Computed values

DFT (r2SCAN) predicts that H interstitial near the interface of noncrystalline SiO2 on noncrystalline InGaZnO4 (model 2) (site in a-SiO2 at 5.0 Å from interface no. 2, bound to 1 O in the +1 state and to 1 Si in the -1 state) (remark: one site in one model; a metastable level in HSE06; the same calculation in HSE06 missed its lab check) has a thermodynamic transition level ε(0/-1) relative to the valence band maximum of amorphous InGaZnO4 of 1.06 eV.

TASK predicts that an O vacancy with added N near the interface of amorphous Al2O3 on amorphous InGaZnO4 (1.6 Å into the amorphous InGaZnO4 from interface 2) (remark: one site in one model; a metastable level in HSE06; the glass itself may hold the carrier; includes a wider rearrangement of the stack; an unsure charge correction; the same calculation in HSE06 missed its lab check) has a thermodynamic transition level ε(+3/+2) relative to the valence band maximum of amorphous InGaZnO4 of 1.55 eV.